Simulation summary

ZrSi2 (Cmcm), dissolved Rh, rich limits set by the pure elements or spontaneous vacancies, ignoring other compounds by DFT (r2SCAN) (remark: this method missed its lab check) -> equilibrium activation energy of diffusion by Si vacancies, from its most stable site (Zr-rich) 1.89 eV, equilibrium activation energy of diffusion by Si vacancies, from its most stable site (Si-rich) 3.48 eV
TiSi (Pnma), Mg in solid solution, chemical-potential range limited by precipitation of the pure elements or by vacancies forming spontaneously, without other compounds as competing phases by DFT (r2SCAN) (remark: this method missed its lab check; this route is in doubt) -> equilibrium activation energy of diffusion by Si vacancies, from its most stable site (Ti-rich) 4.11 eV, equilibrium activation energy of diffusion by Si vacancies, from its most stable site (Si-rich) 7.60 eV